First-principles data

Task: estimate the r2SCAN+rVV10 result for hexagonal Zr₅Al₃C(101̄0) on top of hexagonal MnSb(101̄0).
Answer: work of separation 2.39 J/m², shortest distance across 2.61 Å and contact potential -0.0227 eV